Calculated properties

Compound	Symmetry	System	measured	Functional	Remark	Result
La3LuO6	P3m1	-	-	GGA-PBE	doubtful	harmonic mean of the directional hole effective masses 5.138 m_0
SnCdZn4O6	R3	-	-	CHGNet 0.3.0 (machine-learned potential)	-	volume per atom 14 Å³/atom
Li2TaNbO6	R3	+2% biaxial strain in the (0001) plane	-	GGA-PBE	-	unit-cell parameter a 5.355 Å; lattice parameter c 14.38 Å; density ρ 5.351 g/cm³; mean distance to the closest neighbouring atom 1.980 Å; minimum first-shell distance around Nb 1.910 Å; maximum first-shell Nb–neighbour separation r_max 2.152 Å
NbTi3O8	P63mc	-	-	GGA-PBE	doubtful	density of states within about 0.4 eV of the Fermi energy 0.323 states/eV per atom
Ti5Cr2N7	C2/m	ordering with C2/m symmetry, 38% of pairs unlike	-	r²SCAN	-	calculated band gap E_g 0.0 eV
CoIn3	P63/mmc	-	-	SevenNet-0 (machine-learned potential)	-	formation energy per atom 0.2 eV/atom
HfO2	P42/nmc	+2% uniaxial strain along [001], other dimensions held	unstrained HfO2 (phase not stated): band gap 5.8 eV (approximate)	GW (G0W0@PBE)	-	calculated band gap E_g 6.1 eV
WMo4S10	Cm	-	-	PET-OMat-S+D3(BJ) (machine-learned potential)	-	softest optical mode frequency at q = 0 (negative if unstable) 70.29 1/cm
Pb3ZrSn2O9	P4mm	-	-	optB88-vdW	-	m_e* 0.36 m_0
NaMnVF6	P42nm	ε_biax = +1% in the (001) plane, all other strains zero	-	LDA	-	density of states within about 0.4 eV of the Fermi energy 0.459 states/eV per atom; near-E_F spin polarization 100 %; max. atomic spin moment m_s 4.121 Bohr magnetons
ZrWN2	Imm2	-	-	PET-OMat-S (machine-learned potential)	without LO-TO splitting	top zone-centre optical mode 590 1/cm
FePdCo2	I4/mmm	-	-	GGA-PBEsol	-	volume per atom 12 Å³/atom